Calculated properties

crystal, case, method, remark, partial charge of the attacked gallium from Bader analysis [e], net atomic charge of the leaving O from Bader analysis [e], atoms-in-molecules (AIM) net charge of the molecule's oxygen [e], Bader charge on the transferred H atom [e]
Ga2O3 glass, "reaction Ga-O + H2O → Ga-OH + H-O of one molecule with one Ga-O bond, product state at one 1.89 Å bond chosen for a low-energy transition state, attacked Ga bonded to 5 O, leaving O bonded to 3 Ga at 103° and 118° to that bond", r2SCAN+rVV10, a learned potential made the glass; other bonds change too, 1.96, -1.29, -1.31, 0.66